Calculated properties

In experiments on unstrained SnO2 (rutile, P42/mnm), the highest zone-centre phonon is 776 cm⁻¹ (single crystal, B2g, Raman). When rutile SnO₂ (space group P4₂/mnm, No. 136) (-1.5% biaxial strain in the (001) plane) is calculated with PET-OMat-S (machine-learned potential) (remark: without LO-TO splitting), the highest zone-center phonon is 729 cm⁻¹.

We ran MACE-MPA-0 (machine-learned potential) on Mg₃Cd₄HgS₈ (space group Pm, No. 6) (remark: without LO-TO splitting) and found that its highest zone-center phonon is 333 cm⁻¹.